| crystal | case | method | remark | reaction energy ΔE for taking up the ligand [eV] |
|---|---|---|---|---|
| β-ZrF4(100) slab with one ZrF4 unit added | reaction Zr(CH3CN)* + CH3CN(g) → Zr(CH3CN)2* at the added Zr atom (originally bonded to 6 F), 1.54 nm² supercell | RPBE//r2SCAN+rVV10 | not checked against measurements | 0.11 |